Crystal & Symmetry & Method & Result \\
\hline
L12 yttrium trialuminide & Pm-3m & r²SCAN & interband ε2 (3 eV) 20; interband ε2 (5 eV) 9.0 \\
Mn2 Nb1 Ta3 & P4/mmm & r²SCAN & interband ε2 (3 eV) 23; interband ε2 (5 eV) 14 \\
Co5 Sc4 Zr1 & P4/mmm & r²SCAN & interband ε2 (3 eV) 18; interband ε2 (5 eV) 10 \\
Al2 Ca1 Cu3 & P6/mmm & r²SCAN & interband ε2 (0.5 eV) 83; interband ε2 (0.75 eV) 46; interband ε2 (1 eV) 29; interband ε2 (1.25 eV) 13; interband ε2 (1.5 eV) 8.1; interband ε2 (2 eV) 10 \\
Fe2MoAl & Fm-3m & r²SCAN & interband ε2 (0.5 eV) 48; interband ε2 (0.75 eV) 34; interband ε2 (1 eV) 33; interband ε2 (1.25 eV) 31; interband ε2 (1.5 eV) 28; interband ε2 (2 eV) 25 \\
I5 P1 Sc4 & C2/m & r²SCAN+rVV10 & interband ε2 (0.5 eV) 4.5; interband ε2 (0.75 eV) 2.3; interband ε2 (1 eV) 5.1; interband ε2 (1.25 eV) 5.2; interband ε2 (1.5 eV) 8.9; interband ε2 (2 eV) 5.6 \\
In1 Pt1 Sc2 & P4/mmm & r²SCAN & interband ε2 (3 eV) 11; interband ε2 (5 eV) 15 \\
As3 Pd2 Sr3 & Cmcm & r²SCAN+rVV10 & interband ε2 (3 eV) 10; interband ε2 (5 eV) 6.0 \\
Mg4 Pd15 Sb1 & P4/mmm & r²SCAN & interband ε2 (0.5 eV) 109; interband ε2 (0.75 eV) 55; interband ε2 (1 eV) 38; interband ε2 (1.25 eV) 28; interband ε2 (1.5 eV) 23; interband ε2 (2 eV) 20 \\
CsC8 & P6222 & r²SCAN & interband ε2 (3 eV) 0.67; interband ε2 (5 eV) 2.2 \\
P1 Pt3 Y2 & Fmmm & r²SCAN & interband ε2 (0.5 eV) 56; interband ε2 (0.75 eV) 52; interband ε2 (1 eV) 48; interband ε2 (1.25 eV) 39; interband ε2 (1.5 eV) 25; interband ε2 (2 eV) 18 \\
PuZrAs2 & R-3m & r²SCAN & interband ε2 (3 eV) 11; interband ε2 (5 eV) 10 \\
Au1 In2 Sc1 & I4/mmm & r²SCAN & interband ε2 (0.5 eV) 60; interband ε2 (0.75 eV) 66; interband ε2 (1 eV) 56; interband ε2 (1.25 eV) 45; interband ε2 (1.5 eV) 41; interband ε2 (2 eV) 23 \\
IrPtZnGa & Pmmm & r²SCAN & interband ε2 (0.5 eV) 46; interband ε2 (0.75 eV) 27; interband ε2 (1 eV) 17; interband ε2 (1.25 eV) 17; interband ε2 (1.5 eV) 19; interband ε2 (2 eV) 16 \\
Rh2PtAl & Cmmm & r²SCAN & interband ε2 (0.5 eV) 70; interband ε2 (0.75 eV) 56; interband ε2 (1 eV) 44; interband ε2 (1.25 eV) 32; interband ε2 (1.5 eV) 26; interband ε2 (2 eV) 19 \\
Ga4 Ir1 La2 Pd3 & P-4m2 & r²SCAN & interband ε2 (3 eV) 7.8; interband ε2 (5 eV) 6.6 \\